{"formula": "K2AlInTe4", "sg": "I-42m, tetragonal", "xc": "PBE+D3(BJ)", "enthalpy of formation [eV atom⁻¹]": -0.8}
{"formula": "CuAgIn2S4", "sg": "P-4m2, tetragonal", "case": "neutral In-site vacancy (V_In), 32-atom host supercell", "xc": "DFT (LDA)", "theoretical gap between the highest occupied and lowest unoccupied levels [eV]": 0.000}
{"formula": "tetragonal WSi2(110) surface", "sg": "I4/mmm, tetragonal", "case": "thickness t = 6.9 Å", "xc": "DFT-PBE", "surface formation energy [J m⁻²]": 2.2}
{"formula": "YSc2N3", "sg": "I4/mmm, tetragonal", "xc": "DFT-PBEsol", "unit-cell parameter a [Å]": 3.273, "cell length c [Å]": 13.78, "ρ [g/cm³]": 4.969, "average nearest-neighbor distance ⟨d_NN⟩ [Å]": 2.210, "shortest interatomic distance [Å]": 2.158}
{"formula": "PtAsBr", "sg": "P3m1, trigonal", "case": "free-standing 2D crystal, number of layers: 3", "xc": "DFT-PBEsol", "remark": "doubtful", "electron affinity χ [eV]": 4.0}
{"formula": "Bi3SbTe6", "sg": "Cm", "case": "sheet, 1 layer", "xc": "DFT (LDA)", "electron affinity χ [eV]": 4.4}
{"formula": "Ni2B", "sg": "I4/mcm, tetragonal", "case": "neutral H interstitial (H_i), 24-atom host supercell", "xc": "DFT-PBE", "maximum displacement of a host atom from its unrelaxed position [Å]": 0.042}
{"formula": "SrRuO3(001) surface", "sg": "Pnma, orthorhombic", "case": "thickness t = 5.5 Å", "xc": "DFT-r2SCAN", "electronic density of states near the Fermi level (within about 0.2 eV) [states/eV per atom]": 0.841}
{"formula": "WP2", "sg": "Cmc2_1, orthorhombic", "case": "neutral P-site vacancy (V_P) (5-fold site), 36-atom host supercell", "xc": "DFT-PBE", "electronic density of states near the Fermi level (within about 0.4 eV) [states/eV per atom]": 0.321}
{"formula": "LiAg2Br3", "sg": "Cmmm", "case": "(010) surface, 8.4 Å film", "xc": "WC", "theoretical E_gap [eV]": 1.1}
{"formula": "WS2", "sg": "P6_3/mmc, hexagonal", "xc": "HSE03", "theoretical E_gap [eV]": 1.3, "lab value": "band gap = 1.35 eV (indirect, bulk)"}
{"formula": "trigonal K2GeF6(10-10) surface", "case": "thickness t = 9.7 Å", "xc": "HSE06@PBE", "electron affinity χ [eV]": 0.9}
{"formula": "3R-MoSSe", "case": "free-standing 2D crystal, number of layers: 4", "xc": "MACE-MPA-0+D3(BJ) (machine-learned potential)", "cleaving energy [J m⁻²]": 0.6}
{"formula": "LiRhAl2(110) surface", "sg": "Fm-3m, cubic", "case": "thickness t = 8.5 Å", "xc": "DFT-PBEsol", "workfunction [eV]": 3.9}
{"formula": "FePTe3", "case": "neutral P-on-Te antisite in a sheet, 30-atom cell, from the pure elements", "xc": "rVV10", "remark": "doubtful: it includes the strain energy of another functional's geometry", "energy of formation [eV]": -0.1}
{"formula": "ordered AlP0.5As0.5(11-20) surface", "sg": "R3m, rhombohedral", "case": "thickness t = 5.9 Å", "xc": "PET-OMat-S (machine-learned potential)", "surface formation energy [J m⁻²]": 0.8}